Calculated properties

trigonal Ca4Ta2O9 (No. 165); r²SCAN; net spin moment 0.0 μ_B/atom
LiNb2Te4 (P3m1); r²SCAN; elongation of the equilibrium crystal shape 1; Wulff area ratio A_{hkl}/A_total for the dominant form 90 %
monoclinic Ti4WC5 (No. 12); r²SCAN; surface energy of the most stable facet and termination 1.59 J m-2; electron work function for the energetically most favorable surface orientation and termination 3.90 eV
zircon-type NdVO4; r2SCAN, under hydrostatic pressure; bulk modulus K under hydrostatic loading 125 GPa
orthorhombic AgNbO3 (No. 63), face: (1 3 1); a learned potential, on slabs that it relaxed and DFT didn't; area-weighted surface energy of the Wulff shape (MLIP-relaxed slabs, no DFT relaxation) 1.08 J m-2; area fraction of the dominant facet family in the Wulff shape (MLIP-relaxed slabs, no DFT relaxation) 41 %; flatness of the equilibrium crystal shape from slabs relaxed with a machine-learning potential rather than DFT 1.11; elongation of the Wulff polyhedron based on surface slabs relaxed by a machine-learned force field instead of DFT 1.05; ECS sphericity from MLFF-relaxed slabs without DFT relaxation 0.94; area fraction of {131} facets in the Wulff shape (MLIP-relaxed slabs, no DFT relaxation) 0.00 %
rhombohedral NbV2C2 (No. 166); r²SCAN; volume 11 Å^3/atom
chalcopyrite ZnGeP2 (No. 122); r2SCANh; net spin moment 0.0 μ_B/atom
PrTh31 (Pm-3m), no spin; r²SCAN; crystal density 11.79 g/cc; density of states at the Fermi level 1.177 per eV per atom
tetragonal CaMnRuGe2 (No. 119); r2SCAN, for its lowest face; surface energy γ 1.17 J m-2; workfunction ϕ 2.20 eV
Sc15RhC8 (P3m1); r²SCAN; crystal density 3.44 g/cc; signed distance to the hull of all other phases (positive above) 132 meV atom⁻¹; atomisation energy per atom 5.79 eV atom⁻¹; density of states at the Fermi level 0.33 per eV per atom
monoclinic AgBi5Nb4O18 (No. 8); HSE06; computed Eg 3.5 eV
monoclinic PbNiF4 (No. 14); r²SCAN; ΔHf -2.4 eV atom⁻¹